{"compound": "ScTlSnBr₆", "space_group": "P312", "system": "uniaxial [11̄00] strain of -0.75%", "method": "r2SCAN", "avg. transverse strain ε_T [%]": 0.357}
{"compound": "rutile tin dioxide", "space_group": "P4₂/mnm", "system": "uniaxial [110] strain of -3%", "method": "r2SCAN", "avg. transverse strain ε_T [%]": 0.464}
{"compound": "ordered Sc₀.₇₅In₀.₂₅N", "space_group": "I4/mmm", "system": "uniaxial [001] strain of -2%", "method": "r2SCAN", "avg. transverse strain ε_T [%]": 0.542}
{"compound": "Ga₄NP₂Sb", "space_group": "P3m1", "system": "uniaxial [11̄00] strain of -2%", "method": "r2SCAN", "avg. transverse strain ε_T [%]": 0.565}
{"compound": "La3In2Ga", "space_group": "P-3m1", "system": "-1.5% uniaxial strain along [11-20]", "method": "r2SCAN", "avg. transverse strain ε_T [%]": 0.496}
{"compound": "HfSiC₂", "space_group": "P3m1", "system": "uniaxial [0001] strain of +1%", "method": "r2SCAN", "avg. transverse strain ε_T [%]": -0.313}
{"compound": "Pd4Se", "space_group": "P-421c", "system": "+2.4% uniaxial strain along [001]", "method": "r2SCAN", "avg. transverse strain ε_T [%]": -0.959}
{"compound": "silver indium selenide (AgInSe₂)", "space_group": "R3̄m", "system": "uniaxial [11̄00] strain of +1.5%", "method": "r2SCAN", "avg. transverse strain ε_T [%]": -0.171}
{"compound": "nickel stannate (NiSnO₃)", "space_group": "R3̄", "system": "uniaxial [112̄0] strain of -0.75%", "method": "HSE06", "avg. transverse strain ε_T [%]": 0.249}
{"compound": "beryllium oxide (BeO)", "space_group": "P4₂/mnm", "system": "uniaxial [110] strain of -2%", "method": "HSE06", "avg. transverse strain ε_T [%]": 0.384}
{"compound": "Be4CdTe5", "space_group": "I-4m2", "system": "-1.6% uniaxial strain along [001]", "method": "HSE06", "avg. transverse strain ε_T [%]": 0.518}
{"compound": "AgZn2InO4", "space_group": "I-42m", "system": "-1% uniaxial strain along [110]", "method": "r2SCAN", "avg. transverse strain ε_T [%]": 0.363}
{"compound": "Ga2BP3", "space_group": "P3m1", "system": "-2.4% uniaxial strain along [0001]", "method": "r2SCAN", "avg. transverse strain ε_T [%]": 0.491}
{"compound": "1T-platinum ditelluride", "system": "uniaxial [112̄0] strain of -0.5%", "method": "r2SCAN", "avg. transverse strain ε_T [%]": 0.253}
{"compound": "FeC₂N₂S₂", "space_group": "C2/m", "system": "uniaxial [100] strain of +1.5%", "method": "r2SCAN+rVV10", "remark": "not the ground state", "avg. transverse strain ε_T [%]": -0.358}
{"compound": "InFeB₂O₆", "space_group": "R3̄", "system": "uniaxial [112̄0] strain of -1%", "method": "HSE06", "remark": "not the ground state", "avg. transverse strain ε_T [%]": 0.337}
{"compound": "HfZrTa₂Ge₂", "space_group": "I4mm", "system": "uniaxial [110] strain of +1%", "method": "r2SCAN", "avg. transverse strain ε_T [%]": -0.145}
{"compound": "silver gallium selenide (AgGaSe₂)", "space_group": "P4̄m2", "system": "uniaxial [110] strain of +2.4%", "method": "r2SCAN", "avg. transverse strain ε_T [%]": -0.977}
{"compound": "Zr2InN", "space_group": "P63/mmc", "system": "-0.75% uniaxial strain along [0001]", "method": "r2SCAN", "avg. transverse strain ε_T [%]": 0.229}
{"compound": "ordered Ba₀.₅Ca₀.₅As", "space_group": "P6̄m2", "system": "uniaxial [11̄00] strain of +2%", "method": "HSE06", "avg. transverse strain ε_T [%]": -0.516}
{"compound": "α-gallium nitride", "system": "uniaxial [11̄00] strain of -1.2%", "method": "r2SCAN", "avg. transverse strain ε_T [%]": 0.303}
{"compound": "In2Ga2PSb3", "space_group": "P3m1", "system": "-1.6% uniaxial strain along [0001]", "method": "r2SCAN", "avg. transverse strain ε_T [%]": 0.355}
{"compound": "K₂FeGeTe₄", "space_group": "I4̄2m", "system": "uniaxial [001] strain of -1%", "method": "r2SCAN", "avg. transverse strain ε_T [%]": 0.189}
{"compound": "kesterite CZTSe", "space_group": "I4̄", "system": "uniaxial [001] strain of -2%", "method": "r2SCAN", "avg. transverse strain ε_T [%]": 0.774}